Simulation summary

* B₁₂SiC (R3m, rhombohedral): r2SCAN (remark: doubtful: the cell and its end members may not have kept one structure) energy of mixing from B6C and B6Si in the R-3m structure 0.379 meV/atom